First-principles data

AlBe<sub>4</sub>O<sub>4</sub>N (Imm2)
functional: HSE06 hybrid DFT
calculated E<sub>g</sub>^dir: 5.26 eV